Computed values

amorphous In-Zn-O with In:Zn = 2:1, O atom (bonded to 4 In at 2.09 to 2.28 Å), pristine, quenched model 6 by HSE06 on r2SCAN geometries (remark: such values missed their lab check; a learned potential made the glass) => NQCC C_Q for ¹⁷O -2.46 MHz
amorphous In-Ga oxide (In:Ga = 2:1), O atom (bonded to 2 In and 1 Ga; 2.53 Å from the defect) at interstitial H (charge -1; as H on metal; nearest metals In at 1.8 Å, In at 1.8 Å, Ga at 3.0 Å, Ga at 3.1 Å and In at 3.3 Å) by r²SCAN (remark: not checked against measurements; a learned potential made the glass; usually not the lowest form at this charge; without the cell's charged background, about 0.2 eV higher per unit of positive charge; with the core hole its sign may differ) => O 1s binding energy shift without final-state effects, relative to the O average in the defect-free film -0.10 eV, defect-induced initial-state shift in the O 1s binding energy of the same atom -0.17 eV
polar o-HfO2 with 6.25% of the cations replaced by Y and 1.56% of the O sites left vacant as compensation, (001) thin film, in-plane biaxial strain -3%, one Hf30Y2O63 quasirandom supercell, homogeneous ferroelectric switching with the path passing through the tetragonal polymorph by r2SCAN+rVV10 => average relative displacement of anions and cations on polarization reversal 0.568 Å, effective charge per anion over the polarisation reversal path -2.05 e
reaction Ti(NH2)Cp2* → Ti(NH2)(Cp)* + (Cp)* on N/Ti-terminated TiN(100) by harmonic transition-state theory on optB88-vdW//rev-vdW-DF2 (remark: the same calculation in rev-vdW-DF2 missed its lab check on barriers) => log10 of the forward rate constant in s⁻¹ at 200 °C 11.7, log10 of the forward rate constant in s⁻¹ at 300 °C 12.0, log10 of the forward rate constant in s⁻¹ at 400 °C 12.2, log₁₀(k_−1/s⁻¹), reverse step, per site with θ = 1 for each reacting adsorbate, T = 300 °C 10.4